## Ni7Mg4La23 [P63mc]
r²SCAN results
mean La Bader volume: 31.1 Å^3
mean Mg Bader volume: 29.8 Å^3
mean Ni Bader volume: 25.9 Å^3

## K3Na4Si3BF22 [Imm2]
r²SCAN results
mean K Bader volume: 19.3 Å^3
mean Na Bader volume: 8.2 Å^3
mean Si Bader volume: 2.3 Å^3
mean B Bader volume: 1.0 Å^3
mean F Bader volume: 14.9 Å^3

## MnCrVS4 [Cm]
r²SCAN results
mean Mn Bader volume: 10.0 Å^3
mean Cr Bader volume: 9.6 Å^3
mean V Bader volume: 10.2 Å^3
mean S Bader volume: 22.2 Å^3

## Li2EuGeSe4 [I-42m]
r²SCAN results
mean Li Bader volume: 4.0 Å^3
mean Eu Bader volume: 21.8 Å^3
mean Ge Bader volume: 14.7 Å^3
mean Se Bader volume: 36.3 Å^3

## Cu2Sr2TeSeF2 [P4mm]
r²SCAN results
mean Sr Bader volume: 17.3 Å^3
mean Cu Bader volume: 14.4 Å^3
mean Te Bader volume: 35.1 Å^3
mean Se Bader volume: 28.3 Å^3
mean F Bader volume: 14.2 Å^3

## PtCoSe4 [C2/m]
r2SCAN+rVV10 results
mean Co Bader volume: 10.4 Å^3
mean Pt Bader volume: 17.7 Å^3
mean Se Bader volume: 21.6 Å^3

## Zr3Ru4Al [Pmmm]
r²SCAN results
mean Zr Bader volume: 12.5 Å^3
mean Ru Bader volume: 21.3 Å^3
mean Al Bader volume: 7.9 Å^3

## Au8Ag2V [P-1]
r²SCAN results
mean V Bader volume: 11.0 Å^3
mean Ag Bader volume: 15.4 Å^3
mean Au Bader volume: 18.6 Å^3

## Ti4Sb2P [Pbam]
r²SCAN results
mean Ti Bader volume: 12.2 Å^3
mean Sb Bader volume: 30.7 Å^3
mean P Bader volume: 23.2 Å^3

## C18H34Ge4S2 [P-1]
r2SCAN+rVV10 results
mean Ge Bader volume: 15.3 Å^3
mean C Bader volume: 12.7 Å^3
mean H Bader volume: 7.6 Å^3
mean S Bader volume: 27.6 Å^3

## Zn5Ca2Ge3 [P-4m2]
r²SCAN results
mean Ca Bader volume: 14.7 Å^3
mean Zn Bader volume: 18.8 Å^3
mean Ge Bader volume: 23.3 Å^3

## Sc2SbP [R-3m]
r²SCAN results
mean Sc Bader volume: 11.4 Å^3
mean Sb Bader volume: 35.6 Å^3
mean P Bader volume: 29.1 Å^3

## RbSrFe2Br8 [P1]
r2SCAN+U+rVV10 results
mean Rb Bader volume: 29.9 Å^3
mean Sr Bader volume: 19.7 Å^3
mean Fe Bader volume: 13.1 Å^3
mean Br Bader volume: 39.9 Å^3

## Pt5Se4 [P21/c]
r²SCAN results
mean Pt Bader volume: 18.5 Å^3
mean Se Bader volume: 19.1 Å^3

## Zn4Ni3 [P63/m]
r²SCAN results
mean Ni Bader volume: 12.1 Å^3
mean Zn Bader volume: 11.8 Å^3

## ZnHfSc [I4mm]
r²SCAN results
mean Sc Bader volume: 12.9 Å^3
mean Hf Bader volume: 24.1 Å^3
mean Zn Bader volume: 22.6 Å^3

## Ti2Ni2SnSb [R3m]
r²SCAN results
mean Ti Bader volume: 11.2 Å^3
mean Ni Bader volume: 16.1 Å^3
mean Sn Bader volume: 23.3 Å^3
mean Sb Bader volume: 25.0 Å^3

## Ga2Pt9Ta [P4/mmm]
r²SCAN results
mean Ta Bader volume: 11.3 Å^3
mean Pt Bader volume: 16.6 Å^3
mean Ga Bader volume: 10.6 Å^3

## MnSrTl2F6 [Pmmn]
r2SCAN+U results
mean Tl Bader volume: 30.0 Å^3
mean Sr Bader volume: 16.9 Å^3
mean Mn Bader volume: 9.8 Å^3
mean F Bader volume: 15.6 Å^3

## ULi4K2O6 [P-3m1]
r²SCAN results
mean K Bader volume: 19.8 Å^3
mean Li Bader volume: 3.6 Å^3
mean U Bader volume: 13.8 Å^3
mean O Bader volume: 18.1 Å^3

## Li2MnCr2Ti2P6O24 [P-1]
r2SCAN+U results
mean Li Bader volume: 3.5 Å^3
mean Mn Bader volume: 11.7 Å^3
mean Cr Bader volume: 7.7 Å^3
mean Ti Bader volume: 6.6 Å^3
mean P Bader volume: 2.8 Å^3
mean O Bader volume: 15.5 Å^3

## Bi3Fe2La7 [Cmmm]
r2SCAN+rVV10 results
mean La Bader volume: 25.4 Å^3
mean Fe Bader volume: 18.2 Å^3
mean Bi Bader volume: 45.8 Å^3

## Mg3Cu4Al2 [C2/m]
r²SCAN results
mean Mg Bader volume: 6.2 Å^3
mean Cu Bader volume: 21.4 Å^3
mean Al Bader volume: 15.2 Å^3

## PdGe2 [Pnnm]
r²SCAN results
mean Pd Bader volume: 17.8 Å^3
mean Ge Bader volume: 17.5 Å^3

## tetragonal SrHfO3 [I4/mcm]
r²SCAN results
mean Sr Bader volume: 16.5 Å^3
mean Hf Bader volume: 9.7 Å^3
mean O Bader volume: 14.0 Å^3

## Al8Pd3Y3 [C2/m]
r²SCAN results
mean Y Bader volume: 15.8 Å^3
mean Pd Bader volume: 30.2 Å^3
mean Al Bader volume: 15.0 Å^3

## RhBa8As3I4 [R-3m]
r2SCAN+rVV10 results
mean Ba Bader volume: 30.3 Å^3
mean Rh Bader volume: 41.4 Å^3
mean As Bader volume: 46.5 Å^3
mean I Bader volume: 54.7 Å^3

## FeIr2 [P-3m1]
r²SCAN results
mean Fe Bader volume: 10.1 Å^3
mean Ir Bader volume: 15.4 Å^3

## Sc6MgNi2 [Immm]
r²SCAN results
mean Sc Bader volume: 16.7 Å^3
mean Mg Bader volume: 30.2 Å^3
mean Ni Bader volume: 27.9 Å^3

## Ti4GaN2 [Cmcm]
r²SCAN results
mean Ti Bader volume: 10.2 Å^3
mean Ga Bader volume: 21.8 Å^3
mean N Bader volume: 11.9 Å^3

## PbTl2Pt3Ca3 [Amm2]
r²SCAN results
mean Ca Bader volume: 13.6 Å^3
mean Pt Bader volume: 29.3 Å^3
mean Tl Bader volume: 26.1 Å^3
mean Pb Bader volume: 26.4 Å^3

## GaTaTiC [P63mc]
r²SCAN results
mean Ti Bader volume: 9.6 Å^3
mean Ta Bader volume: 13.8 Å^3
mean Ga Bader volume: 20.0 Å^3
mean C Bader volume: 11.9 Å^3